Computed values

We ran SevenNet-0 (machine-learned potential) on a neutral vacant B site (site 2 of 2) in InB₄Sb₅ (#8) (pure-element reservoirs, 30-atom supercell) and found that its ΔEf is -0.20 eV.

When a neutral vacant Sr site (12-fold site) in Sr₆ZnIn (#12) (pure-element reservoirs, 32-atom supercell) is calculated with DFT-HSE06 (remark: doubtful: it includes the strain energy of another functional's geometry), the ΔEf is 0.98 eV.

We ran optB88-vdW on a neutral vacant W site (site 2 of 2) in TaW₃S₈ (#44) (pure-element reservoirs, 24-atom supercell) (remark: doubtful: it includes the strain energy of another functional's geometry) and found that its ΔEf is 4.82 eV.

We ran PET-MAD-S 1.6+D3(BJ) (machine-learned potential) on a neutral F interstitial in Ga5AlAs3Sb3 (Cm) (36-atom cell, from the pure elements) and found that its ΔEf is -2.91 eV.

We ran DFT-r2SCAN on a neutral O interstitial in Ta3Pt (Pm-3n) (32-atom cell, Ta-rich) and found that its ΔEf is -2.46 eV.

We ran DFT-PBEsol on a neutral B interstitial defect in Zr₄PN₂ (#63) (pure-element reservoirs, 28-atom supercell) and found that its ΔEf is 1.23 eV.

We ran DFT-r2SCAN on a neutral vacant Ga site in Ga₄As₃Sb (#121) (pure-element reservoirs, 40-atom supercell) and found that its ΔEf is 3.22 eV.

When a neutral Co-on-Rh antisite (site 1 of 2) in Ru2Rh3CoAl6 (I4/mmm) (24-atom cell, from the pure elements) is calculated with r2SCAN-L (remark: doubtful: it includes the strain energy of another functional's geometry), the ΔEf is 1.06 eV.

We ran r2SCAN+rVV10 on a neutral vacant K site in K₂Li₂PbO₄ (#12) (pure-element reservoirs, 27-atom supercell) and found that its ΔEf is 4.02 eV.

We ran DFT-HSE06 on a neutral Mg-on-Y antisite in MgY2Cu2 (P4/mbm) (30-atom cell, from the pure elements) (remark: doubtful: it includes the strain energy of another functional's geometry) and found that its ΔEf is 0.46 eV.

When a neutral vacant Sb site (site 1 of 5) in Ga₇As₂Sb₅ (#8) (pure-element reservoirs, 42-atom supercell) is calculated with r2SCAN+D4 (remark: doubtful: it includes the strain energy of another functional's geometry), the ΔEf is 2.98 eV.

We ran DFT-HSE06 on a neutral vacant As site (4-fold site) in Ba₂Ag₄BiAs₃ (#115) (pure-element reservoirs, 30-atom supercell) (remark: doubtful: it includes the strain energy of another functional's geometry) and found that its ΔEf is 0.43 eV.

We ran MACE-MPA-0 (machine-learned potential) on a neutral vacant Ti site (site 3 of 3) in LiTi₃O₆ (#146) (pure-element reservoirs, 40-atom supercell) and found that its ΔEf is 3.50 eV.

When a neutral vacant Fe site (site 1 of 6) in Fe₁₄ZnGe (#65) (pure-element reservoirs, 32-atom supercell) is calculated with DFT-r2SCAN, the ΔEf is 2.05 eV.

When a neutral vacant Al site (next to 6 Al, 3 Cu, 2 Ni and 3 Pt) in PtNiCuAl₃ (#156) (pure-element reservoirs, 36-atom supercell) is calculated with DFT-PBEsol (remark: doubtful), the ΔEf is 1.02 eV.

We ran DFT-PBEsol on a neutral vacant H site in SrH₄O₂I₂ (#12) (pure-element reservoirs, 27-atom supercell) and found that its ΔEf is 2.76 eV.

When a neutral vacant Mo site (site 4 of 4) in TiMo₇ (#123) (in the titanium-rich limit, using a cell of 32 atoms) is calculated with PET-MAD-S 1.6 (machine-learned potential), the ΔEf is 2.81 eV.

We ran DFT-r2SCAN on a neutral vacant O site (site 5 of 5) in γ-PbGe₄O₉ (pure-element reservoirs, 28-atom supercell) and found that its ΔEf is 3.89 eV.

We ran DFT-HSE06 on a neutral Ga interstitial in Sr3Ga2As4 (C2/c) (36-atom cell, from the pure elements) (remark: doubtful: it includes the strain energy of another functional's geometry) and found that its ΔEf is 2.13 eV.

We ran MACE-MPA-0 (machine-learned potential) on a neutral H interstitial defect in K₂NaInP₂ (#15) (pure-element reservoirs, 24-atom supercell) and found that its ΔEf is 0.27 eV.

We ran DFT-r2SCAN on a neutral Mn-on-Ca antisite defect in CaMn₂NAs (#63) (pure-element reservoirs, 30-atom supercell) and found that its ΔEf is 2.99 eV.

We ran PET-OMat-S (machine-learned potential) on a neutral Mg interstitial in Sr₂MgAg₃Bi₄ (#115) (pure-element reservoirs, 30-atom supercell) and found that its ΔEf is 1.63 eV.

When a neutral vacant Mg site in MgAg₂TeSe₄ (#74) (pure-element reservoirs, 32-atom supercell) is calculated with DFT-HSE06 (remark: doubtful: it includes the strain energy of another functional's geometry), the ΔEf is 3.60 eV.

We ran MACE-MPA-0 (machine-learned potential) on a neutral Si interstitial in SnSi15 (P3m1) (64-atom cell, Si-rich) (remark: doubtful: a label or description may not fit the structure that was computed) and found that its ΔEf is 1.81 eV.

When a neutral W interstitial in WAs2 (C2/m) (36-atom cell, W-rich) is calculated with DFT-HSE06 (remark: doubtful: it includes the strain energy of another functional's geometry), the ΔEf is 4.11 eV.

When a neutral vacant Ni site (site 4 of 4) in Ni₉In₂Sb (#123) (pure-element reservoirs, 48-atom supercell) is calculated with SOGGA (remark: doubtful: it includes the strain energy of another functional's geometry), the ΔEf is 1.26 eV.

When a neutral Al-on-Mg antisite defect (site 3 of 3) in Mg₃GaAlN₄ (#9) (pure-element reservoirs, 36-atom supercell) is calculated with DFT-PBEsol, the ΔEf is 1.61 eV.

When a neutral Cu interstitial in KAs4O6Br (P6/mmm) (36-atom cell, from the pure elements) is calculated with r2SCAN+D3(BJ)-ATM (remark: doubtful: it includes the strain energy of another functional's geometry), the ΔEf is 2.64 eV.

We ran DFT (LDA) on a neutral vacant Ir site in V₆IrAl (#200) (pure-element reservoirs, 32-atom supercell) (remark: doubtful: it includes the strain energy of another functional's geometry) and found that its ΔEf is 5.62 eV.

When a neutral Nb-on-Ti antisite defect in TiTaNb₂N₄ (#99) (pure-element reservoirs, 32-atom supercell) is calculated with DFT-HSE06 (remark: doubtful: it includes the strain energy of another functional's geometry), the ΔEf is 1.16 eV.

When a neutral vacant Co site in ScCoP (#157) (pure-element reservoirs, 27-atom supercell) is calculated with rMS-RPBEl (remark: doubtful: it includes the strain energy of another functional's geometry), the ΔEf is 0.97 eV.

When a neutral Pt-on-Ge antisite defect in Pt₄GeSi (#123) (pure-element reservoirs, 24-atom supercell) is calculated with DFT-PBEsol, the ΔEf is 2.37 eV.